DFT results

Crystal  Symmetry  System  Functional  Remark  Result
monoclinic HfO2  P21/c  Si on Hf's site next to a vacancy of O, charge -1, spin 1/2, on the O site with 3 Hf at a mean 2.08 Å, about C1 symmetry, nucleus: O with 3 Hf at 2.06 to 2.11 Å, 2.83 Å from the atom with the most spin  PBEsol on HSE06 geometries  -  a_iso(¹⁷O) -33.5 MHz; ¹⁷O anisotropic HFCC A_aniso (A∥ = A_iso + 2A_aniso) -3.79 MHz; CQ(¹⁷O) 0.89 MHz; net spin within the atom's Voronoi cell 0.043 electrons
alpha-Al₂O₃  -  Cl–vacancy complex (Cl_O–V_Al), charge +1, spin 1/2, about C1 symmetry, nucleus: O with 3 Al at 1.88 to 1.92 Å, with the most spin  DD-PBE0 on HSE06 geometries  the ground state is unsure  a_iso(¹⁷O) -80.7 MHz; ¹⁷O anisotropic HFCC A_aniso (A∥ = A_iso + 2A_aniso) -115 MHz; CQ(¹⁷O) -11.8 MHz; net spin within the atom's Voronoi cell 0.706 electrons
alpha-quartz SiO₂  -  Zr–vacancy complex (Zr_Si–V_O), charge +1, spin 1/2, about C1 symmetry, nucleus: O with 2 Si at 1.60 to 1.61 Å, 3.83 Å from the atom with the most spin  PBEsol on HSE06 geometries  this charge is never the stable one  a_iso(¹⁷O) -3.42 MHz; ¹⁷O anisotropic HFCC A_aniso (A∥ = A_iso + 2A_aniso) -0.88 MHz; CQ(¹⁷O) -5.07 MHz; net spin within the atom's Voronoi cell 0.005 electrons
α-quartz GeO2  P3121  vacancy of O next to a vacancy of O, charge +1, spin 1/2, about C1 symmetry, nucleus: O with 2 Ge at 1.73 to 1.76 Å, 3.88 Å from the atom with the most spin  r2SCAN on HSE06 geometries  this charge is never the stable one; in a test radical the isotropic part was over 25% off the all-electron value  a_iso(¹⁷O) -19.2 MHz; ¹⁷O anisotropic HFCC A_aniso (A∥ = A_iso + 2A_aniso) -8.16 MHz
cubic MgO  Fm-3m, No. 225  substitutional C impurity at the O site, charge -1, spin 1/2, about D3d symmetry, nucleus: O with 6 Mg at 2.04 to 2.14 Å, 3.07 Å from the atom with the most spin, mean of 6 alike  r2SCAN on HSE06 geometries  in a test radical the isotropic part was over 25% off the all-electron value  a_iso(¹⁷O) 3.33 MHz; ¹⁷O anisotropic HFCC A_aniso (A∥ = A_iso + 2A_aniso) 0.05 MHz
HfZrO4  Pc  La on Zr's site, polar orthorhombic phase, Hf and Zr in alternate (001) planes, charge +1, spin 1, about C1 symmetry, nucleus: O with 1 Zr at 2.02 Å, 1 Hf at 2.13 Å, 1 O at 2.31 Å and 1 La at 2.51 Å, 2.31 Å from the atom with the most spin  r2SCAN on HSE06 geometries  a lower, rearranged state exists; the defect's images may have set the spin's place; in a test radical the isotropic part was over 25% off the all-electron value  a_iso(¹⁷O) -28.8 MHz; ¹⁷O anisotropic HFCC A_aniso (A∥ = A_iso + 2A_aniso) -28.1 MHz
bixbyite In2O3  Ia-3  Zn on In's site next to a vacancy of In, charge -1, spin 1/2, on the In site with 6 O at a mean 2.18 Å and the In site with 6 O at a mean 2.19 Å, about C1 symmetry, nucleus: O with 1 O at 1.31 Å and 1 In at 2.47 Å, with the most spin  r2SCAN on HSE06 geometries  in a test radical the isotropic part was over 25% off the all-electron value  a_iso(¹⁷O) -76.7 MHz; ¹⁷O anisotropic HFCC A_aniso (A∥ = A_iso + 2A_aniso) -92.3 MHz
rutile (TiO₂)  -  interstitial H atom, charge 0, spin 1/2, about C1 symmetry, nucleus: O with 3 Ti at 1.88 to 2.02 Å, 2.02 Å from the atom with the most spin  PBEsol on HSE06 geometries  -  a_iso(¹⁷O) 4.78 MHz; ¹⁷O anisotropic HFCC A_aniso (A∥ = A_iso + 2A_aniso) -2.09 MHz; net spin within the atom's Voronoi cell 0.012 electrons
monoclinic InGaZnO₄  P2/m, No. 10  substitutional Pt impurity at the Ga site, Ga and Zn ordered in rows, charge 0, spin 1/2, about Cs symmetry, nucleus: O with 2 Zn at 1.97 Å, 1 Ga at 2.02 Å and 1 Pt at 2.18 Å, 2.18 Å from the atom with the most spin  PBEsol on HSE06 geometries  -  a_iso(¹⁷O) -92.0 MHz; ¹⁷O anisotropic HFCC A_aniso (A∥ = A_iso + 2A_aniso) -35.8 MHz; CQ(¹⁷O) -4.64 MHz; net spin within the atom's Voronoi cell 0.228 electrons
orthorhombic Si₂N₂O  Cmc2₁, No. 36  F–H complex (F_O–Hᵢ), charge -1, spin 1/2, about Cs symmetry, nucleus: O with 2 Si at 1.63 Å, 3.66 Å from the atom with the most spin  r2SCAN on HSE06 geometries  this charge is never the stable one; in a test radical the isotropic part was over 25% off the all-electron value  a_iso(¹⁷O) -3.85 MHz; ¹⁷O anisotropic HFCC A_aniso (A∥ = A_iso + 2A_aniso) -1.73 MHz
m-ZrO₂  -  Zr monovacancy, charge -3, spin 1/2, about C1 symmetry, nucleus: O with 2 Zr at 1.92 to 1.96 Å, 2.86 Å from the atom with the most spin  DD-PBE0 on HSE06 geometries  this charge is never the stable one  a_iso(¹⁷O) -3.94 MHz; ¹⁷O anisotropic HFCC A_aniso (A∥ = A_iso + 2A_aniso) -2.61 MHz; CQ(¹⁷O) 1.36 MHz; net spin within the atom's Voronoi cell 0.012 electrons
β-Ga₂O₃  -  C–F complex (C_O–F_O), charge 0, spin 1/2, on the O site with 3 Ga at a mean 1.91 Å and the O site with 3 Ga at a mean 1.87 Å, about C1 symmetry, nucleus: O with 3 Ga at 1.84 to 1.95 Å, 2.81 Å from the atom with the most spin  DD-PBE0 on HSE06 geometries  this charge is never the stable one  a_iso(¹⁷O) -26.9 MHz; ¹⁷O anisotropic HFCC A_aniso (A∥ = A_iso + 2A_aniso) -6.29 MHz; CQ(¹⁷O) 6.49 MHz; net spin within the atom's Voronoi cell 0.044 electrons